Calculated properties

[DFT-PBE] alpha-Bi2Pd, Sn_Bi (3-fold site), 12.5% Sn: near-Fermi-level density of states (DOS, window half-width ≈ 0.4 eV) = 0.460 states/eV per atom
[BLYP] HfZrN2 in C2/m: near-Fermi-level density of states (DOS, window half-width ≈ 0.4 eV) = 0.319 states/eV per atom
[DFT-r2SCAN] ordered PtS0.5Se1.5 in P3m1, no. 156: near-Fermi-level density of states (DOS, window half-width ≈ 0.4 eV) = 0.186 states/eV per atom
[rev-vdW-DF2] Ti2NbMoN4 in P3m1, no. 156, neutral v_N (next to 6 Ti), 32-atom cell: near-Fermi-level density of states (DOS, window half-width ≈ 0.4 eV) = 0.546 states/eV per atom
[DFT (LDA)] Si6CGe5 in P3m1, no. 156: near-Fermi-level density of states (DOS, window half-width ≈ 0.4 eV) = 0.080 states/eV per atom
[AM05] Sn2Si3CGe4 in Imm2, no. 44, Bi_Ge (site 1 of 4), 12.5% Bi: near-Fermi-level density of states (DOS, window half-width ≈ 0.4 eV) = 0.147 states/eV per atom
[DFT-PBEsol] Ag5CuGe2 in Pmm2, no. 25, Zn_Ge (site 1 of 2), 12.5% Zn: near-Fermi-level density of states (DOS, window half-width ≈ 0.4 eV) = 0.261 states/eV per atom
[r²SCAN+rVV10] TaMoS4 in P-6m2, no. 187, Sb_Ta, 14.3% Sb: near-Fermi-level density of states (DOS, window half-width ≈ 0.4 eV) = 0.186 states/eV per atom
[DFT-r2SCAN] LiMg6MnO8 in P4/mmm, no. 123, neutral v_O (next to 4 Mg and 2 Mn), 32-atom cell: near-Fermi-level density of states (DOS, window half-width ≈ 0.4 eV) = 0.025 states/eV per atom, degree of spin polarisation around EF = 97.76 %, total spin moment ms of the cell = 8 μB, maximum local spin moment = 3.405 μB
[DFT-PBEsol] Pt2Ga3 in P-3m1, no. 164, neutral v_Ga (11-fold site), 30-atom cell: near-Fermi-level density of states (DOS, window half-width ≈ 0.4 eV) = 0.270 states/eV per atom
[DFT (LDA)] TaWS4 in P-6m2, no. 187, neutral v_S (next to 3 Ta), 24-atom cell: near-Fermi-level density of states (DOS, window half-width ≈ 0.4 eV) = 0.241 states/eV per atom
[DFT-PBEsol] Ge7C in P-43m, no. 215: near-Fermi-level density of states (DOS, window half-width ≈ 0.4 eV) = 0.138 states/eV per atom